DFT results

Formula, System, Method, Remark, Result
"fluorinated α-Al2O3(0001), with 5.1 terminal F and 5.1 bridging F per nm²", "band of the Al-F stretch of F bonded to Al (mixed with the motion of the slab's own bonds; 7 modes per cell), 1.4 nm² cell", rev-vdW-DF2, not checked against measurements, "infrared intensity (per cell, field normal to the surface) 490 km/mol"
OH-terminated α-cristobalite SiO2(101) with 4.9 single Si-OH groups per nm², "band of the antisymmetric N-C stretch of CH3 bonded to N (mixed with the rock of CH3 bonded to N; skeletal bend at HfH bonded to five C, N and O; one mode per cell) at the reacting site after the step O-Hf(C5H5)(NMe2)2* → O-HfH(C5H5)(NMe2)* + MeN=CH2 (earlier: HfCp(NMe2)3 binds at O-H and loses NMe2 as HNMe2), 1.6 nm² cell", r2SCAN+rVV10, not checked against measurements; the product may have lower forms, "infrared intensity (per cell, field normal to the surface) 25 km/mol"
Si(001)-(2×1):H surface (termination intact outside the sites involved), "band of the Si-H stretch of SiH bonded to B and two Si (one mode per cell) at the reacting site after the step BH3(g) → BH2* + H* (at the two atoms of one dimer (bare Si and bare Ge)), 2.4 nm² cell", rev-vdW-DF2, not checked against measurements; the product may have lower forms, "infrared intensity (per cell, field normal to the surface) 8.5 km/mol"
β-Si3N4(0001) functionalized with NH2 at 6.0/nm² and NH at 6.0/nm², "band of the antisymmetric N-H stretch of hydrogen-bonded NH2 bonded to Si (the higher in wavenumber of 2 such; one mode per cell) at the reacting site after the step N-MoF5* + N2H4 → N-MoF4(NHNH2)* + HF (earlier: MoF6 binds at N-H and loses F as HF; one surface proton had also moved), 1.5 nm² cell", GGA-PBEsol, "not checked against measurements; the product may have lower forms; rough, from few k-points", "infrared intensity (per cell, summed over both in-plane directions) 140 km/mol"